{"formula": "MoW3O12", "sg": "Im-3m", "xc": "CHGNet 0.3.0 (machine-learned potential)", "remark": "doubtful: the cell and its end members may not have kept one structure", "E_mix (ref. WO3 and MoO3, both Pm-3m) [meV/atom]": -4.191}
{"formula": "Mo3WO12", "sg": "Im-3m", "xc": "CHGNet 0.3.0 (machine-learned potential)", "remark": "doubtful: the cell and its end members may not have kept one structure", "E_mix (ref. WO3 and MoO3, both Pm-3m) [meV/atom]": -4.170}